| compound | space group | case | functional | remark | lanthanum 3d initial-state core-level shift (CLS) in binding energy with respect to the pristine crystal, for the one atom with the lower value among 2 inequivalent types 3.0 Å from the center of the defect [eV] | initial-state La 3d core-level shift (CLS, binding-energy scale) from pristine bulk for one atom in the shell 3.0 Å from the defect center, higher in value of the shell's 2 site classes [eV] | La 3d XPS binding energy shift from the pristine host (initial-state approximation, one atom 4.4 Å away from the defect center) [eV] | La 3d XPS binding energy shift from the pristine host (initial-state approximation, one atom 4.9 Å away from the defect center) [eV] | La 3d XPS binding energy shift from the pristine host (initial-state approximation, one atom 5.0 Å away from the defect center) [eV] |
|---|---|---|---|---|---|---|---|---|---|
| hexagonal La2O3 | P-3m1 | Ge on La's site next to Zr on La's site, charge -2 | r²SCAN | such values missed their lab check, which had only other elements | 0.16 | 0.22 | -0.40 | -0.33 | -0.27 |